Formula, Space group, Case, Functional, Remark, Result
Ga-Zn-O in the amorphous phase (Ga:Zn at. ratio 1:1), -, "Ga atom (bonded to 5 O at 1.81 to 2.02 Å), quenched structure 3, no defects", r2SCAN with semicore states, such values missed their lab check; a learned potential made the glass, ⁷¹Ga NMR quadrupolar coupling parameter C_Q -17.7 MHz
Ni2Si, Pnma, "bound Ar–vacancy pair, with the vacancy on the Si site,, Ar adjacent to 10 Ni and 2 Si, E_f(vacancy) included, reference states: Ar gas for the solute, pure Si for the removed atom", PBEsol on rescaled r2SCAN geometries, not checked against measurements, dissolution energy neglecting zero-point vibrations 8.13 eV; energy of solution corrected for zero-point vibrations using r2SCAN frequencies 8.17 eV
wurtzite Al0.86B0.14N(0001) film sandwiched between two Ir(111) electrodes under short-circuit boundary conditions, -, "monodomain ferroelectric 8 cation layers thick, fcc Ir strained to be commensurate with it, less abundant cation ordered into zigzag chains, sharp interfaces", r2SCAN+rVV10, not checked against measurements, "polarization along the film normal for the mid-film geometry at zero electric field, with respect to the layered hexagonal structure 136.3 μC/cm²; D (mid-film) 134.6 μC/cm²; out-of-plane lattice strain in the center of the film relative to bulk under the same in-plane strain -0.1 %; average out-of-plane polar cation–anion displacement in the bulk 0.56 Å"
amorphous Ga-Zn oxide (Ga:Zn = 1:2), -, "O atom (bonded to 4 Zn; to 1 Ga and 3 Zn without the defect; 2.96 Å from the defect) at interstitial H (charge -1; as H on metal; nearest metals Ga at 1.5 Å, Ga at 2.6 Å, Zn at 2.9 Å, Zn at 3.0 Å and Ga at 3.1 Å)", LAK on r2SCAN geometries, such values missed their lab check; a learned potential made the glass; usually not the lowest form at this charge; includes a lasting rearrangement of the glass, C_Q (e²qQ/h) of ¹⁷O 5.93 MHz
"Si(110), with one H on each top Si atom", -, "etch step (*Si)SiH3 + *Si-H → *Si-*Si + SiH4(g) (SiH4 leaving, with a neighbour's H; once the site has reacted with 2 H2), 1.25 nm² cell", r2SCAN+rVV10, the saddle covers only part of the step, Si-H distance at the transition state (a bond that the reaction forms) 1.57 Å; silicon–hydrogen separation in the transition state for the bond that breaks 1.74 Å; TS bond distance of the Si–Si bond cleaved in the reaction 4.47 Å
wurtzite GaN, P63mc, "cadmium-vacancy pair (CdGa–VGa), total spin moment of 2 μB in the 0 charge state and 3 μB in the -1 charge state, with a metastable structure in the 0 charge state", DD-r2SCAN, the same atoms are lower as another defect; may be a broken-symmetry spin state; the spin is unsure; such values missed their lab check, "vertical PL energy, conduction band electron captured by the defect at q = 0 1.86 eV; vertical photoionisation energy for electron release from charge state -1 2.92 eV; vertical optical emission energy, defect to valence band, charge -1 before capture 0.77 eV; optical ionization energy (vertical) for hole detrapping from charge 0 1.83 eV"
the reaction N2O* → NO* + N* on Mo(110) precovered with 1.8 CH2CHCHCH2 per nm², -, 1.12 nm² cell, r2SCAN+rVV10//rev-vdW-DF2, "the same calculation in rev-vdW-DF2 missed its lab check on clean surfaces' barriers; the layer rearranges into a higher form than its reference, and a lower one may exist; an adsorbed state may be short-lived; it may split as it lands; the layer has a lower arrangement that the search missed", activation barrier relative to the adsorbed reactant 0.47 eV
Ti(0001) bearing 7.6 terrace F per nm², -, "etch step *TiF2 + *F → TiF3(g) (the Ti is an adatom, and takes F from the terrace), in-plane supercell area: 1.19 nm2", r2SCAN+rVV10, not checked against measurements; a higher saddle may lie on the way; r2SCAN+rVV10's magnetism here may be an artefact, energy barrier 0.94 eV; reverse barrier from the adsorbed products 0.23 eV
rhombohedral perovskite AlLaO3, -, "scandium atom occupying an aluminum lattice site (ScAl), total magnetic moment 1 μB for q = +1 and 0 μB for q = 0", HSE06 + one-dimensional multiphonon theory, "from an extrapolated curve; such values missed their lab check badly, and real capture can be far faster", "direct multiphonon-emission cross section for valence-band hole capture at 300 K, q = 0 2.8e-17 cm²; direct multiphonon-emission cross section for valence-band hole capture at 150 K, q = 0 2.8e-18 cm²; direct multiphonon-emission cross section for valence-band hole capture at 450 K, q = 0 8.9e-17 cm²; direct multiphonon rate coefficient for hole capture at T = 300 K into the defect with initial charge q = 0 2e-10 cm³/s; activation energy of the hole capture cross section near 300 K for charge state 0 0.08 eV"
"single Sc atom on unsupported 1H-phase MoSe2 monolayer with a Mo vacancy and three of the Se atoms bonded to it also missing, cut from the upper face", -, -, r2SCAN+rVV10, this method missed its lab check, E_sheet + E_free atom − E_sheet+atom at the most stable site 6.44 eV; energy change on moving one Sc atom from the bulk to its most stable site -2.24 eV; energy at the most stable site relative to an adatom on the pristine sheet -4.43 eV
"bare, unpassivated (101) surface of the anatase polymorph of TiO2", -, "surface Ti atom (bonded to 5 O, and to I of the adsorbate; 0.8 Å below the adsorbate-free surface's top heavy atom; one of 3 alike) beside intact adsorbed HfI4, θ = 0.86 nm⁻²", r2SCAN on r2SCAN+rVV10 geometries, -, Bader effective charge of titanium in the ground state 2.23 e; initial-state Ti 2p3/2 CLS range over like atoms (max − min) 0.23 eV
non-crystalline In–Ga–Zn oxide with [In]:[Ga]:[Zn] = 3:2:1, -, "O atom (bonded to 3 In and 1 Zn; 2.90 Å from the defect) at an O vacancy holding one H (charge -1; as H on metal; the missing O was bonded to 2 In and 1 Ga; nearest metals Ga at 1.9 Å, In at 2.3 Å, In at 2.3 Å, In at 3.3 Å and In at 3.5 Å)", HSE06 on r2SCAN geometries, "such values missed their lab check; a learned potential made the glass; it may ionize in a larger cell; metals trap two of the electrons, and in HSE06 such forms are almost never as stable as charge +1", C_Q (e²qQ/h) of ¹⁷O -3.58 MHz
pristine Al(111), -, "ordered monolayer of the alkyne C6H10 (R-C≡CH → RCC* + ½ H2, R = butyl)", r2SCAN+rVV10 on rev-vdW-DF2 geometries, this kind of calculation missed its lab check, "surface coverage that minimizes the energy per molecule (out of 3.63, 4.15 and 4.84) 3.63 molecules/nm²"
boundary in a bicrystal of AlB2-type TiB2 twinned on (21-33), -, -, PBEsol + Landauer transport, the same calculation in r2SCAN missed its lab check on pure metals' clean boundaries, AR 4.46 fΩ m²; electron reflection coefficient R (mean) 59.0 %; conductance per area from the Landauer formula 0.1323 ×10¹⁵ S/m²
CH3CH* → CH3* + CH* on Ir(100), -, -, r2SCAN+rVV10//rev-vdW-DF2, the same calculation in rev-vdW-DF2 missed its lab check, activation barrier relative to the adsorbed reactant 1.16 eV
Ga-Zn-O in the amorphous phase (Ga:Zn at. ratio 1:5), -, "Zn atom (neighbours O at 1.92, 1.97 and 1.98 Å; H at 1.66 Å; nearest metal Zn at 2.52 Å; 1.66 Å from the defect) at interstitial H (charge -1; as H on metal; nearest metals Zn at 1.7 Å, Zn at 1.7 Å, Ga at 2.9 Å, Zn at 3.2 Å and Zn at 3.2 Å)", HSE06 ΔSCF on r2SCAN geometries, "not checked against measurements; a learned potential made the glass; usually not the lowest form at this charge; without the cell's charged background, about 0.2 eV higher per unit of positive charge", Zn 2p core-level shift (CLS) from the mean Zn binding energy in the pristine film -0.40 eV